Calculated properties

According to r2SCAN, interstitial Ar in cubic titanium monocarbide (space group Fm-3m, no. 225) (lowest-energy site, Ar kicks out C and occupies its site, Ar coordinated by 6 Ti and 4 C, host C displaced off-lattice) has a net Bader charge of argon of -0.23 e and an Ar Bader volume of 13.7 Å³.
At the LAK on r2SCAN geometries level, an In atom (bonded to 6 O at 2.05 to 2.62 Å) in amorphous oxide of In and Zn in the atomic ratio 5:1 (quenched, defect-free, sample ID 4) (remark: such values missed their lab check, which had only other elements; a learned potential made the glass) shows a ¹¹⁵In quadrupole coupling C_Q (eQV_zz/h) of 285 MHz.
According to optB88-vdW//rev-vdW-DF2, SiH3N(CH3)2* → N(CH3)2* + SiH3* on C54-TiSi2(111) (Si-terminated) with 8.8 Br/nm² preadsorbed (cell cross-section 1.36 nm^2) (remark: the same calculation in rev-vdW-DF2 missed its lab check on clean surfaces' barriers; the layer has a lower arrangement that the search missed; the surface itself rearranges; the layer rearranges into a higher form than its reference, and a lower one may exist; the search may have missed a lower arrangement of the layer; may include a further rebuilding of the surface; the layer is metastable; only an estimate, as no saddle converged; it binds differently on the clean surface; the clean surface's value is doubtful) has a ΔΔE_TS (covered − clean, each vs. gas phase) of 2.38 eV.
According to HSE06, a complex of a missing As atom and Mg at the Ga position in ZB gallium(III) arsenide (most stable configuration of each charge state) (remark: the spin is unsure) has a trace of the relaxation volume tensor for q = -2, EF at the VBM of -19.6 Å³, a relaxation volume ΔV_rel of the -2 charge state, Fermi energy at the conduction band edge of -57.1 Å³, a (dE_f/dε_∥)_min over orientations, (001) biaxial strain, tension positive, q = -2, EF = E_VBM of 34 meV/%, a biaxial strain coefficient of the defect formation energy ((001) plane, tensile positive), highest value over all orientations, charge state -2, Fermi energy at the valence-band edge of 236 meV/%, a dE_f/dε for uniaxial stress ∥ [110] (ε > 0 in tension, q = -2, EF = E_VBM, min. over orientations) of -13 meV/% and a strain coefficient of the formation energy (tension positive) for uniaxial loading along [110] with free lateral relaxation, most positive over orientations, charge -2, Fermi level at EV of 138 meV/%.
At the ωB97X-D3(BJ) level, the gas-phase oxidative addition CuCp + HCl → CuHCpCl (remark: a species has a lower, rearranged form; the path may end in a higher isomer of the product; a species is a high-lying triplet, not what would really form) shows a change in entropy from reactants to products at 298 K and 1 bar of -91.0 J/(mol K) and a zero-point energy difference (products minus reactants) of -1.9 kJ mol⁻¹.
According to r2SCAN, cubic zinc(II) selenide (space group F-43m, no. 216) (fully relaxed (111)[11-2] shear deformation) has a small-strain shear modulus of 23.1 GPa.
At the HISS level, Na at the In position in bixbyite indium(III) oxide (In site in a shell of 6 O, mean radius 2.19 Å, charge states +1 and 0 with net moments of 1 μB and 0 μB respectively) (remark: the same atoms are lower as another defect; such values missed their lab check) shows a vertical luminescence energy for conduction-band electron capture, initial defect charge +1 of 1.21 eV and an E_abs for electron photoemission to the conduction band from q = 0 (vertical) of 3.42 eV.
According to HSE06, a complex of Si at the La position and Ge at the La position in hexagonal lanthana (charge +1, spin 1/2, about C1 symmetry, nucleus: Si with 4 O at 1.64 to 1.67 Å and 2 La at 3.24 to 3.25 Å, part of the defect, 3.73 Å from the atom with the most spin) (remark: this charge is never the stable one) has a local spin population from Voronoi analysis of 0.001 electrons and a d contribution to the site's PAW-sphere spin magnetisation of 0.001 electrons.
According to HSE06 on r2SCAN geometries, rhombohedral InGaZnO4 (R3m) with Pb substituting for 11.1% of the Ga (1.4×10²¹ dopants per cm³) (crystal with separate Ga and Zn layers, neutral dopants in a periodic supercell, undoped r2SCAN lattice parameters, without SOC) (remark: not checked against measurements) has an energy shift of the top of the valence band on doping, with the cores of the host atoms lined up of 0.017 eV, a Bloch character retained by the valence band edge of 95 %, a lead character of the valence band edge of 0.1 % and a difference in valence band edge energy between spin channels (minority minus majority) of 0.018 eV.
According to PBE0-D3(BJ)/SMD//B3LYP-D4, the aqueous oxidation of the Ge-Ge bond of GeH3-GeH3 (a cluster model of germanium) by H2O2 with F⁻ (3 further explicit waters, etchant at 1 mol/L, its parts already together, one-step oxidation) (remark: this method missed its lab check; the change with temperature is unreliable; ωB97M-V's barriers for Ge and SiGe are far above those from measured etch rates) has a log10 of the reaction rate per bond in 1/s from the Eyring equation at 80 °C with the preassociated etchant complex at 1 M of -11.1.
According to HSE06, F on O's site next to Mg on Al's site in rhombohedral LaAlO3 (space group R-3c) (in its lowest form at each charge) (remark: rough, as the host's stress is far from linear; the supercell may bias an open shell's anisotropy; not checked against measurements) has a formation energy relative to the unstrained crystal at -1.5% hydrostatic volume strain, charge +2, Fermi energy at the valence band edge of 172 meV, a formation energy relative to the unstrained crystal at +1.5% hydrostatic volume strain, charge +2, Fermi energy at the valence band edge of -176 meV, a change in defect formation energy at +2% biaxial strain in the (001) plane for charge state +2, with the Fermi level at the VBM of -380 meV, an E_form(ε = -1%) − E_form(ε = 0), uniaxial σ ∥ [100], q = +2, EF = EV, lowest-energy orientation of 214 meV and an E_form(ε = +1%) − E_form(ε = 0), uniaxial σ ∥ [100], q = +2, EF = EV, lowest-energy orientation of 12 meV.
According to r2SCAN+rVV10, a cluster of 2 Re atoms on adsorbate-free Ge(100) in the p(2×2) buckled-dimer reconstruction (lowest-energy configuration found, surface reaction allowed) (remark: this method missed its lab check; an atom lies within the surface; the lowest form lies wholly beneath the top layer; it reacts with the surface, and a lower structure may well be missing) has a binding energy per atom relative to isolated adatoms (positive = bound) of -0.05 eV, an energy per atom relative to the bulk metal of 1.70 eV and a cohesive energy per atom of the adsorbed cluster, including its bonding to the surface, vs. free atoms (positive = bound) of 6.26 eV.
According to PBEsol on HSE06 geometries, a complex of interstitial Na and a substitutional Au dopant in silicon-I (charge -1, spin 1/2, about C1 symmetry, nucleus: Si with 3 Si at 2.34 to 2.42 Å, 1 Au at 2.50 Å and 1 Na at 2.77 Å, with the most spin) has a local spin population from Voronoi analysis of 0.206 electrons.
According to r2SCAN, a complex of interstitial H and Cd at the In position in zinc blende indium(III) phosphide (charge 0, C3v symmetry, local vibrational mode: the 3rd highest of 3 found about its light atoms, mostly of atoms other than the defect's H, in a phonon gap) (remark: its lab check passed, but had no case like this) has a harmonic vibrational wavenumber of 225 cm⁻¹, an ω_harm (64-site cell, 1 k-point) of 228 cm⁻¹ and a harmonic vibrational frequency of the deuterated defect (H → D) of 223 cm⁻¹.
At the r2SCAN on HSE06 geometries level, C on Si's site next to Mg on Si's site in beta-Si3N4 (space group P63/m) (charge -1, spin 1/2, about C1 symmetry, nucleus: N with 2 Si at 1.68 Å and 1 Mg at 1.97 Å, 2.59 Å from the atom with the most spin) (remark: in a test radical the isotropic part was over 25% off the all-electron value) shows an a_iso(¹⁴N) of 28.7 MHz and an axial part b of the ¹⁴N hyperfine interaction (A∥ = a_iso + 2b) of 13.5 MHz.
At the rev-vdW-DF2 level, the reaction HI* → H* + I* on Ir(111) precovered with 5.8 I per nm² (1.03 nm² cell) shows a TS I···H distance (bond cleavage) of 2.16 Å, an imaginary frequency of the transition state (magnitude, rigid slab) of 282 cm⁻¹, a total net Bader charge of the adsorbed species in the TS geometry of -0.31 e and a zero-point energy contribution to the forward activation barrier of -0.02 eV.
At the r2SCAN level, Pb at the Mg position in tetragonal magnesium fluoride shows an unpaired-spin count for q = +2 of 0.0, an unpaired-spin count for q = +1 of 1, an unpaired-spin count for q = 0 of 0.0, an unpaired-spin count for q = -1 of 1, a local magnetic moment on the Pb atom in charge state +1, within its PAW sphere of 0.37 μ_B and a local magnetic moment on the Pb atom in charge state -1, within its PAW sphere of 0.30 μ_B.
According to HSE06, a Ge monovacancy near the interface between SiO2 and Ge(001) (depth 2.0 Å in Ge (interface 1), site coordinated by 4 Ge) (remark: one site in one model; a metastable level; not converged with the cell's size; this method missed its lab check) has a vertical CTL (0 → -1) referenced to the Ge VBM of 0.42 eV, an ionic relaxation energy in charge state -1 after a vertical transition from charge state 0 of 0.28 eV and a mass-weighted displacement ΔQ between charge states 0 and -1 of 12.8 amu^½ Å.
At the transition-state theory on PBEsol with r2SCAN+rVV10's prefactor level, one adsorbed N atom on an Mo(211) substrate (remark: the same calculation in r2SCAN+rVV10 missed its lab check on barriers) shows a k_hop per path along the easiest direction (T = 25 °C) of 87 s⁻¹, a k_hop per path along the easiest direction (T = 100 °C) of 14000 s⁻¹, a k_hop per path along the easiest direction (T = 250 °C) of 4.9e+06 s⁻¹ and a k_hop per path along the easiest direction (T = 400 °C) of 1.3e+08 s⁻¹.
According to rev-vdW-DF2, an ordered monolayer of the alkene C8H8 (C-H* + R-CH=CH2 → C-CH2CH2R*, R = phenyl) on diamond(111), with one H on each top C atom (4.56 molecules per nm², 2 per cell) (remark: this kind of calculation missed its lab check; such changes were mostly too negative) has a vacuum level shift ΔE_vac on coating, excluding band bending of -0.25 eV.
At the r2SCAN+rVV10 level, a single Mo adatom on monolayer WSe2 under 1.5% of biaxial tension (remark: this method missed its lab check on barriers) shows a lowest hopping diffusion barrier of 0.079 eV.
According to r2SCAN on HSE06 geometries, a complex of a missing O atom and Si at the Zr position in monoclinic zirconium dioxide (space group P2_1/c, no. 14) (S = 1/2 center of charge +1 and roughly C1 symmetry, on the O site coordinated by 3 Zr at 2.09 Å on average) (remark: this charge is never the stable one) has a N↑ − N↓ summed over all O atoms of 0.30 electrons, a N↑ − N↓ summed over all Si atoms of 0.01 electrons and a N↑ − N↓ summed over all Zr atoms of 0.69 electrons.
At the r2SCAN level, Ti on W's site in 2H-WS2 (space group P63/mmc) (net spin 0 μB at charge 0 and 1 μB at charge -1) (remark: such energies were too low in their lab check) shows a vertical luminescence energy for conduction-band electron capture, initial defect charge 0 of 1.00 eV, an E_abs for electron photoemission to the conduction band from q = -1 (vertical) of 1.01 eV, a vertical photoluminescence energy for hole capture at charge -1 of 0.08 eV and a vertical absorption energy for exciting a valence band electron to the defect at charge 0 of 0.09 eV.
At the rev-vdW-DF2 level, cyclo[CH2CH2CH2CH2CH](ads) → cyclo[CH2CH2CH2CHCH](ads) + H(ads) over Al-terminated Ni2Al3 (10-11) shows a TS C···H distance (bond cleavage) of 1.95 Å, an imaginary frequency of the transition state (magnitude, rigid slab) of 323 cm⁻¹, a total net Bader charge of the adsorbed species in the TS geometry of -0.85 e and a zero-point energy contribution to the forward activation barrier of -0.14 eV.